Calculated properties

formula & space group & case & theory & bulk modulus [GPa] & measured \\
\hline
ordered Zr0.5Ti0.5Ge0.5Si1.5 & C2, No. 5 & - & PET-MAD-S 1.6 (machine-learned potential) & 114 & - \\
Hf2VCN2 & P3m1 & - & PET-OMAD-S (machine-learned potential) & 249 & - \\
cesium germanium chloride & Pm-3m, No. 221 & on the lattice of CsGeBr3 & DFT (PBEsol) & 15 & - \\
lanthanum iron cobalt silicide La2FeCoSi2 & P-4m2, No. 115 & - & PET-OMat-S (machine-learned potential) & 71 & - \\
bcc iron & - & - & DFT (PBE) & 188 & bulk modulus = 173 GPa (α, bcc, single crystal, 298 K, derived from measured single-crystal elastic constants) \\
V4CN3 & Cmmm & - & DFT (PBE) & 304 & - \\
PbSi4Ge5 & R3m & - & MACE-MPA-0 (machine-learned potential) & 68 & - \\
intermetallic Li2AgSn & Fm-3m, No. 225 & - & PET-MAD-S 1.6 (machine-learned potential) & 39 & - \\
ordered Si0.5Sn0.5 & Imm2, No. 44 & - & SevenNet-0 (machine-learned potential) & 54 & - \\
fcc ruthenium & - & - & GFN1-xTB (tight binding) & 215 & Ru (hexagonal, P63/mmc): bulk modulus = 321 GPa \\
ordered In0.5Ga0.5As & P3m1, No. 156 & - & DFT (PBEsol) & 60 & - \\
Al1 B1 N1 Sb1 & P-6m2, No. 187 & - & PET-MAD-S 1.6+D3(BJ) (machine-learned potential) & 66 & - \\
intermetallic MgPd & Pm-3m, No. 221 & on the lattice of MgAg & SevenNet-0 (machine-learned potential) & 49 & - \\
ordered MgZr0.5Ti0.5O3 & P4/mmm, No. 123 & - & rigid-ion Morse (force field) & 176 & - \\
TiTaRuCo & P4mm & - & PET-OMat-S (machine-learned potential) & 201 & - \\
calcium metaniobate & Fm-3m, No. 225 & - & DFT (PBE) & 189 & - \\